Computed values

Compound	Space group	Theory	Result
hexagonal FeNi4Rh	P6/mmm, #191	r²SCAN	Vzz(Rh) -0.34 ×10²¹ V/m²; EFG asymmetry parameter η at the Rh site 0.00
orthorhombic YScCu	Pnma, #62	r²SCAN	Vzz(Y) 3.11 ×10²¹ V/m²; EFG asymmetry parameter η at the Y site 0.89; Vzz(Sc) 1.16 ×10²¹ V/m²; EFG asymmetry parameter η at the Sc site 0.39; modulus of the scandium nuclear quadrupole coupling e²Qq/h 6.19 MHz; position of the highest-frequency peak in the scandium NQR spectrum 1.31 MHz
stannite Ag2CdSnSe4	-	r²SCAN+rVV10	Vzz(Se) 25.9 ×10²¹ V/m²; EFG asymmetry parameter η at the Se site 0.46
tetragonal TaPd5Al2	I4/mmm, #139	r²SCAN	Vzz(Al) -0.64 ×10²¹ V/m²; EFG asymmetry parameter η at the Al site 0.00; modulus of the aluminum nuclear quadrupole coupling e²Qq/h 2.29 MHz; position of the highest-frequency peak in the aluminum NQR spectrum 0.686 MHz
monoclinic Ba5AlAt5	C2/m, #12	r²SCAN+rVV10	Vzz(Al) 0.85 ×10²¹ V/m²; EFG asymmetry parameter η at the Al site 0.45; modulus of the aluminum nuclear quadrupole coupling e²Qq/h 3.00 MHz; position of the highest-frequency peak in the aluminum NQR spectrum 0.869 MHz
Zr4RhCu	Cmmm	r²SCAN	Vzz(Rh) -1.28 ×10²¹ V/m²; EFG asymmetry parameter η at the Rh site 0.67; Vzz(Cu) -4.21 ×10²¹ V/m²; EFG asymmetry parameter η at the Cu site 0.09; modulus of the copper nuclear quadrupole coupling e²Qq/h 22.4 MHz; position of the highest-frequency peak in the copper NQR spectrum 11.2 MHz
orthorhombic Zr2AlSn3	Amm2, #38	r²SCAN	Vzz(Al) -1.57 ×10²¹ V/m²; EFG asymmetry parameter η at the Al site 0.06; modulus of the aluminum nuclear quadrupole coupling e²Qq/h 5.58 MHz; position of the highest-frequency peak in the aluminum NQR spectrum 1.67 MHz
Sc4MgRh2Zn	R-3m	r²SCAN	Vzz(Zn) 0.77 ×10²¹ V/m²; EFG asymmetry parameter η at the Zn site 0.00; modulus of the zinc nuclear quadrupole coupling e²Qq/h 2.27 MHz; position of the highest-frequency peak in the zinc NQR spectrum 0.680 MHz
LaPtF7	P21/c	r²SCAN	Vzz(La) -9.54 ×10²¹ V/m²; EFG asymmetry parameter η at the La site 0.49; modulus of the lanthanum nuclear quadrupole coupling e²Qq/h 47.5 MHz; position of the highest-frequency peak in the lanthanum NQR spectrum 9.93 MHz
KBr·H2O	Pmma	r²SCAN+rVV10	Vzz(Br) -3.11 ×10²¹ V/m²; EFG asymmetry parameter η at the Br site 0.12; modulus of the bromine nuclear quadrupole coupling e²Qq/h 23.2 MHz; position of the highest-frequency peak in the bromine NQR spectrum 11.6 MHz
Ba2MgAl2	C2/m	r²SCAN	Vzz(Mg) 0.62 ×10²¹ V/m²; EFG asymmetry parameter η at the Mg site 0.18; modulus of the magnesium nuclear quadrupole coupling e²Qq/h 3.00 MHz; position of the highest-frequency peak in the magnesium NQR spectrum 0.893 MHz
monoclinic CsLuW2O8	P2/c, #13	r²SCAN	Vzz(Cs) 7.84 ×10²¹ V/m²; EFG asymmetry parameter η at the Cs site 0.35; modulus of the cesium nuclear quadrupole coupling e²Qq/h 0.650 MHz; position of the highest-frequency peak in the cesium NQR spectrum 0.138 MHz; Vzz(Lu) 7.59 ×10²¹ V/m²; EFG asymmetry parameter η at the Lu site 0.58
CsAgIn2Br8	P-3	r²SCAN+rVV10	Vzz(In) 0.39 ×10²¹ V/m²; EFG asymmetry parameter η at the In site 0.00; modulus of the indium nuclear quadrupole coupling e²Qq/h 7.23 MHz; position of the highest-frequency peak in the indium NQR spectrum 1.20 MHz
rhombohedral CaNiCu2Ga4	R-3m, #166	r²SCAN	Vzz(Ca) 0.10 ×10²¹ V/m²; EFG asymmetry parameter η at the Ca site 0.00; modulus of the calcium nuclear quadrupole coupling e²Qq/h 0.101 MHz; position of the highest-frequency peak in the calcium NQR spectrum 0.022 MHz; Vzz(Ni) -0.92 ×10²¹ V/m²; EFG asymmetry parameter η at the Ni site 0.00
LaCoRhGe2	I-4m2	r²SCAN	Vzz(La) -6.31 ×10²¹ V/m²; EFG asymmetry parameter η at the La site 0.05; modulus of the lanthanum nuclear quadrupole coupling e²Qq/h 31.4 MHz; position of the highest-frequency peak in the lanthanum NQR spectrum 6.73 MHz; Vzz(Co) -0.69 ×10²¹ V/m²; EFG asymmetry parameter η at the Co site 0.33
Sr5In2Bi6	Pbam	r²SCAN+rVV10	Vzz(In) 7.19 ×10²¹ V/m²; EFG asymmetry parameter η at the In site 0.30; modulus of the indium nuclear quadrupole coupling e²Qq/h 134 MHz; position of the highest-frequency peak in the indium NQR spectrum 22.2 MHz
monoclinic C16H19NO2	C2, #5	r²SCAN+rVV10	Vzz(N) 3.23 ×10²¹ V/m²; EFG asymmetry parameter η at the N site 0.56; modulus of the nitrogen nuclear quadrupole coupling e²Qq/h 1.60 MHz; position of the highest-frequency peak in the nitrogen NQR spectrum 1.42 MHz
La4As2O3S6	Iba2	r²SCAN	Vzz(As) -18.5 ×10²¹ V/m²; EFG asymmetry parameter η at the As site 0.36; modulus of the arsenic nuclear quadrupole coupling e²Qq/h 139 MHz; position of the highest-frequency peak in the arsenic NQR spectrum 71.1 MHz
La3Al2Ge2	C2/m	r²SCAN	Vzz(Al) 0.54 ×10²¹ V/m²; EFG asymmetry parameter η at the Al site 0.12; modulus of the aluminum nuclear quadrupole coupling e²Qq/h 1.92 MHz; position of the highest-frequency peak in the aluminum NQR spectrum 0.573 MHz; Vzz(Ge) 4.38 ×10²¹ V/m²; EFG asymmetry parameter η at the Ge site 0.29
rhombohedral YHf3Rh4	R-3m, #166	r²SCAN	Vzz(Y) -2.17 ×10²¹ V/m²; EFG asymmetry parameter η at the Y site 0.00
trigonal RbCdAsCl6	P312, #149	r²SCAN+rVV10	Vzz(As) 0.049 ×10²¹ V/m²; EFG asymmetry parameter η at the As site 0.00; modulus of the arsenic nuclear quadrupole coupling e²Qq/h 0.367 MHz; position of the highest-frequency peak in the arsenic NQR spectrum 0.183 MHz; Vzz(Cl) 11.1 ×10²¹ V/m²; EFG asymmetry parameter η at the Cl site 0.89
monoclinic Rb3BP2	C2/c, #15	r²SCAN+rVV10	Vzz(B) -2.92 ×10²¹ V/m²; EFG asymmetry parameter η at the B site 0.01; modulus of the boron nuclear quadrupole coupling e²Qq/h 2.86 MHz; position of the highest-frequency peak in the boron NQR spectrum 1.43 MHz; Vzz(P) -2.09 ×10²¹ V/m²; EFG asymmetry parameter η at the P site 0.18
monoclinic Y6Si2SeS3	C2/m, #12	r²SCAN	Vzz(Si) 0.10 ×10²¹ V/m²; EFG asymmetry parameter η at the Si site 0.12; Vzz(Se) -2.78 ×10²¹ V/m²; EFG asymmetry parameter η at the Se site 0.88
tetragonal MoRh6Pt	P4/mmm, #123	r²SCAN	Vzz(Mo) -0.59 ×10²¹ V/m²; EFG asymmetry parameter η at the Mo site 0.00; modulus of the molybdenum nuclear quadrupole coupling e²Qq/h 0.314 MHz; position of the highest-frequency peak in the molybdenum NQR spectrum 0.094 MHz